## AlScO3 [C2/m, monoclinic], uniaxially strained by -1.5% along [100]
DFT-PBEsol results
largest O–ligand distance in the first coordination shell: 1.794 angstrom
mean transverse normal strain: 0.386 %

## GeSiO4 [C2], -3% uniaxial strain along [001]
DFT-PBE results
largest O–ligand distance in the first coordination shell: 1.749 angstrom
mean transverse normal strain: 0.164 %

## Sn2ZrTiO6 [Pmm2], +3% uniaxial strain along [010]
DFT-r2SCAN results
largest O–ligand distance in the first coordination shell: 2.168 angstrom
mean transverse normal strain: -1.203 %

## low-temperature 4H-MnSrO3, biaxial ε∥ = +3%, (001) plane
DFT-PBEsol results
remark: not the ground state
largest O–ligand distance in the first coordination shell: 1.966 angstrom
(001) out-of-plane strain: -1.474 %

## BaSrHfTiO6 [Pmmm]
DFT-PBEsol results
largest O–ligand distance in the first coordination shell: 2.069 angstrom

## VNbTi2O8 [Pmmm, orthorhombic], biaxial ε∥ = -1%, (100) plane
DFT-PBEsol results
largest O–ligand distance in the first coordination shell: 1.980 angstrom
(100) out-of-plane strain: 0.775 %

## TaScO4 [Cmc21, orthorhombic], external pressure of 5 GPa
DFT-PBEsol results
largest O–ligand distance in the first coordination shell: 2.170 angstrom
ΔV/V0: -4.640 %

## Ti3WO8 [C222, orthorhombic]
DFT-PBEsol results
largest O–ligand distance in the first coordination shell: 2.014 angstrom

## TiZrHfSiO8 [P2, monoclinic], biaxial ε∥ = -1%, (100) plane
DFT-r2SCAN results
largest O–ligand distance in the first coordination shell: 2.359 angstrom
(100) out-of-plane strain: 1.145 %

## monoclinic GaInO3 [C2/m, monoclinic], biaxial ε∥ = -1.5%, (001) plane
DFT-PBEsol results
largest O–ligand distance in the first coordination shell: 1.868 angstrom
(001) out-of-plane strain: 1.131 %

## ordered ZnZr0.5Ti0.5O3 [C2/m, monoclinic], biaxial ε∥ = +2%, (001) plane
DFT-PBE results
largest O–ligand distance in the first coordination shell: 2.226 angstrom
(001) out-of-plane strain: -1.675 %

## Hf2SnSiO8 [Cmm2], +1.5% biaxial strain in the (010) plane
DFT-PBE results
largest O–ligand distance in the first coordination shell: 2.119 angstrom
(010) out-of-plane strain: -0.658 %

## SiO2 [Ima2, orthorhombic], biaxial ε∥ = +0.75%, (100) plane
DFT-PBEsol results
largest O–ligand distance in the first coordination shell: 1.622 angstrom
(100) out-of-plane strain: -0.650 %

## SnTiBa2O6 [Pmm2, orthorhombic], uniaxially strained by +1.5% along [001]
DFT-PBE results
largest O–ligand distance in the first coordination shell: 2.131 angstrom
mean transverse normal strain: -0.322 %

## orthorhombic TiBaO3
DFT-PBE results
largest O–ligand distance in the first coordination shell: 2.005 angstrom

## SrSnO3 [Imma], +2.4% uniaxial strain along [100]
DFT-PBE results
largest O–ligand distance in the first coordination shell: 2.106 angstrom
mean transverse normal strain: -0.517 %

## Ta2O5 [Pmm2, orthorhombic], uniaxially strained by +1.5% along [010]
DFT-PBEsol results
largest O–ligand distance in the first coordination shell: 2.132 angstrom
mean transverse normal strain: -0.295 %

## WO2Br2 [Pmma, orthorhombic], uniaxially strained by -0.5% along [100]
rev-vdW-DF2 results
largest O–ligand distance in the first coordination shell: 1.892 angstrom
mean transverse normal strain: 0.123 %

## Sn3Sr2BaO6 [C2, monoclinic], biaxial ε∥ = -2.4%, (001) plane
DFT-r2SCAN results
largest O–ligand distance in the first coordination shell: 2.547 angstrom
(001) out-of-plane strain: 1.356 %

## ordered Sn0.25Ge0.75O2 [C2/m, monoclinic], biaxial ε∥ = -0.5%, (001) plane
DFT-PBE results
largest O–ligand distance in the first coordination shell: 2.081 angstrom
(001) out-of-plane strain: 0.575 %

## H2SeO3 [P1, triclinic]
r2SCAN+D3(BJ) results
largest O–ligand distance in the first coordination shell: 1.719 angstrom

## VNbO4 [Cmmm, orthorhombic], biaxial ε∥ = +1.5%, (001) plane
DFT-PBEsol results
remark: not the ground state
largest O–ligand distance in the first coordination shell: 2.018 angstrom
(001) out-of-plane strain: -1.602 %

## Sr2WO5 [Pnma], +3% biaxial strain in the (001) plane
DFT-PBE results
largest O–ligand distance in the first coordination shell: 2.140 angstrom
(001) out-of-plane strain: -2.660 %

## Pb2OFCl [Cmme, orthorhombic]
DFT-PBE results
largest O–ligand distance in the first coordination shell: 2.341 angstrom

## W2Li2O7 [P-1, triclinic], biaxial ε∥ = -1%, (001) plane
DFT-r2SCAN results
largest O–ligand distance in the first coordination shell: 2.191 angstrom
(001) out-of-plane strain: 1.065 %

## SnHfSrBaO6 [Pmmm, orthorhombic], uniaxially strained by -0.8% along [010]
DFT-r2SCAN results
largest O–ligand distance in the first coordination shell: 2.070 angstrom
mean transverse normal strain: 0.202 %

## NaSrTa2O6 [Cmmm], -1% biaxial strain in the (001) plane
DFT (LDA) results
largest O–ligand distance in the first coordination shell: 2.002 angstrom
(001) out-of-plane strain: 0.494 %

## Ta3LaO9 [C2/m, monoclinic], uniaxially strained by +2% along [010]
DFT-PBEsol results
largest O–ligand distance in the first coordination shell: 2.069 angstrom
mean transverse normal strain: -0.630 %

## γ-TeO2, biaxial ε∥ = -1%, (100) plane
DFT-PBE results
largest O–ligand distance in the first coordination shell: 2.098 angstrom
(100) out-of-plane strain: 0.205 %

## WSnO5 [Pm, monoclinic], biaxial ε∥ = -1%, (001) plane
DFT-PBEsol results
largest O–ligand distance in the first coordination shell: 2.175 angstrom
(001) out-of-plane strain: 0.269 %

## ordered Hf0.5Zr0.5O2 [Pc, monoclinic], external pressure of 12 GPa
DFT-r2SCAN results
largest O–ligand distance in the first coordination shell: 2.200 angstrom
ΔV/V0: -6.933 %

## ZrTi3O8 [Cm], -1% biaxial strain in the (100) plane
DFT-PBE results
largest O–ligand distance in the first coordination shell: 2.204 angstrom
(100) out-of-plane strain: 1.002 %